| crystal | symmetry | system | theory | remark | result |
|---|---|---|---|---|---|
| CTi | No. 225 | helium hopping between interstitial positions, at the energy minimum He displaces one C atom and sits on its lattice site | r2SCAN+rVV10 on rescaled r2SCAN geometries | not checked against measurements; reaching this path from the most stable site may cost more | classical energy barrier to three-dimensional migration (no ZPE) 1.00 eV; migration energy Em for three-dimensional diffusion including r2SCAN ZPE 1.04 eV |
| m-O2Zr | - | nitrogen–yttrium complex (NO–YZr), charge +4, at a 3-fold site of O, C1 symmetry, local vibrational mode: the 2nd highest of 3, mainly a stretch of O-N | r²SCAN | its lab check passed, but had no case like this; the structure may be metastable in r2SCAN | wave number within the harmonic approximation 1218 cm-1; harmonic LVM frequency (defect nitrogen as ¹⁵N instead of ¹⁴N) 1193 cm-1; harmonic frequency ω with an O atom 1.27 Å away from the defect's N labeled as ¹⁸O instead of ¹⁶O 1194 cm-1 |